cubic Ti6AgAu in Pm-3, No. 200
functional: DFT-HSE06
computed electronic band gap: 0.00 eV

tetragonal Lu3PdNi2 in P4/mmm, No. 123
functional: MACE-MPA-0 (machine-learned potential)
volume per atom: 18.9 Å³/atom

rhombohedral BiSb3Se3 in R-3m, No. 166
functional: rVV10
D(E) averaged from about 0.4 eV below to about 0.4 eV above EF: 0.121 states/eV per atom

cubic Bi12HfO20 in I23, No. 197
functional: DFT-r2SCAN
hole eff. mass (directional harmonic avg.): 0.936 mₑ

orthorhombic Ta3W13 in Amm2, No. 38
functional: DFT-PBEsol
volume per atom: 16.0 Å³/atom

monoclinic C4H6 in C2/m, No. 12
functional: HSE06+D3(BJ)
computed smallest direct gap: 6.319 eV

orthorhombic CoNiPd4 in Amm2, No. 38
functional: PET-OMat-S (machine-learned potential)
lowest zone-center optical phonon frequency (negative if imaginary): 50.56 1/cm

α-TeO2 in P41212
functional: WC
median optical excitation energy: 5.717 eV

orthorhombic TaAl2O4 in Imma, No. 74, constrained to the TaGa2O4 lattice
functional: DFT-HSE06
computed electronic band gap: 0.00 eV

tetragonal CoSnNi6 in P4/mmm, No. 123
functional: MACE-MPA-0 (machine-learned potential)
B0: 188 GPa

tetragonal Sc2LiCu2 in I4/mmm, No. 139
functional: DFT-PBEsol
D(E) averaged from about 0.2 eV below to about 0.2 eV above EF: 0.502 states/eV per atom
modulus of rigidity (Hill average): 32.42 GPa
Young's modulus E in the Hill approximation: 81.62 GPa
elastic modulus C11: 96.43 GPa
elastic modulus C12: 53.38 GPa
elastic modulus C13: 41.07 GPa

cubic Au12Zn3Cu in Im-3m, No. 229, (001) biaxial strain, ε = -2.4%
functional: DFT-r2SCAN
remark: doubtful: the k-mesh, or the interpolation on it, may be too coarse
D(E) averaged from about 0.4 eV below to about 0.4 eV above EF: 0.295 states/eV per atom